DFT results

crystal & symmetry & system & method & work function [eV] \\
\hline
Fe2Ni5 & R-3m & (11-20) surface, 4.9 Å film & DFT (r2SCAN) & 4.29 \\
HfN$_5$Ti$_2$Zr$_2$ & No. 107 & (110) facet, 8.9 Å thick & hybrid DFT (HSE06) & 1.93 \\
CoHf$_5$Zn$_4$ & No. 123 & (110) facet, 4.6 Å thick & hybrid DFT (HSE06) & 4.18 \\
Au$_6$SiSr & No. 166 & (10-10) facet, 9.7 Å thick & vdW-DF2 & 4.31 \\